{"formula": "monoclinic HfSSe", "sg": "C2/c, no. 15", "xc": "r2SCAN+D3(BJ)", "atomic volume [A^3/atom]": 23.7}
{"formula": "tetragonal mercury thallium chloride (HgTlCl)", "sg": "P4/nmm, no. 129", "case": "(100) face, 8.7 Å film", "xc": "r2SCAN", "remark": "doubtful", "average nearest-neighbor distance [Å]": 3.047, "film thickness (nucleus to nucleus) [Å]": 7.261}
{"formula": "trigonal barium strontium tantalum oxide (Ba3SrTa2O9)", "sg": "P-3m1, no. 164", "case": "rubidium dopant on a barium site (12-fold site), 11.1% Rb", "xc": "r2SCAN", "net spin magnetisation per cell [μ_B]": 1, "largest atomic spin magnetic moment [μ_B]": 0.118}
{"formula": "monoclinic Hg2Cd3S3Se2", "sg": "C2, no. 5", "xc": "PET-MAD-S 1.6 (machine-learned potential)", "E_form [eV atom⁻¹]": -0.57}